Computed values

HSE06 gives the C vacancy near the interface of a SiO2 layer on 4H-SiC(11-20) (2.3 Å past interface 1 into 4H-SiC, position bonded to 4 silicon atoms) (remark: one site in one model; the carrier is trapped on other atoms nearby; involves a charge that breaks a bond of the interface's own; this method missed its lab check) a defect level (+2/+1) above EV of 4H-SiC of 0.25 eV, a thermodynamic charge-transition level ε(+2/+1) below the conduction-band minimum of 4H-SiC of 2.89 eV, a thermodynamic transition level ε(+2/+1) relative to the valence band maximum of amorphous SiO2 of 2.65 eV, a thermodynamic transition level (+2/+1), energy below the conduction band minimum of amorphous SiO2 of 4.82 eV, a defect level (+1/0) above EV of 4H-SiC of 1.30 eV and a thermodynamic charge-transition level ε(+1/0) below the conduction-band minimum of 4H-SiC of 1.83 eV.
r²SCAN gives a near-interfacial C_i defect in the Al2O3-on-4H-SiC(0001) structure (2.8 Å into the amorphous Al2O3 from interface 1, the Si face, (0001), of 4H-SiC against Al2O3, bonded to 1 Al + 2 O at charge +2, bonded to 2 Al + 1 H + 1 O at charge -2) (remark: one site in one model; its rebonding leaves an atom further out short of a bond; the defect moves or rebonds away from this site; its depth differs with its charge; the same calculation in HSE06 missed its lab check) a defect level (+2/0) above EV of 4H-SiC of 0.55 eV.